Simulation summary

V2Pd2Ag in Cmcm by GGA-PBE => lattice constant a 14.09 Å, lattice constant b 4.808 Å, lattice constant c 4.495 Å